DFT results

K2SrTc2O5F2 [P21/m] was studied in r²SCAN, where its largest local moment equals 1.26 μB, its net magnetization equals 0.00 T and its energy of the lowest non-ferromagnetic order relative to the ferromagnetic state equals -238 meV per magnetic atom.
Within HSE, Ba3Mn2As2Te2 [I4/mmm] is found to have a largest local moment of 4.25 μB, a net magnetization of 0.00 T and an energy of the lowest non-ferromagnetic order relative to the ferromagnetic state of -316 meV per magnetic atom.
Within r²SCAN, Lu2MoO5 [P-1] is found to have a largest local moment of 0.27 μB, a net magnetization of 0.02 T and an energy of the lowest non-ferromagnetic order relative to the ferromagnetic state of -2 meV per magnetic atom.
Mg3MnScN4 [P21/m] was studied in r²SCAN, where its largest local moment equals 2.62 μB, its net magnetization equals 0.00 T, its absolute value of the spin polarization at EF equals 0.00 % and its energy of the lowest non-ferromagnetic order relative to the ferromagnetic state equals -155 meV per magnetic atom.